Calculated properties

crystal, system, functional, ⁹¹Zr quadrupole coupling constant CQ [MHz], nuclear quadrupole coupling asymmetry η, site spin magnetisation (Voronoi-cell integration) [electrons], PAW-sphere s spin population of the atom [electrons], p-projected spin magnetization within the atom's PAW sphere [electrons], integrated d spin density inside the atomic PAW sphere [electrons]
m-zirconium oxide, "N substituting for O adjacent to Sr substituting for Zr, charge +2, spin 1/2, on the O site with 3 Zr at a mean 2.09 Å, about C1 symmetry, nucleus: Zr with 6 O at 2.07 to 2.20 Å and 1 N at 2.41 Å, 2.41 Å from the atom with the most spin", HSE06, -46.7, 0.27, -0.004, -0.001, -0.001, -0.003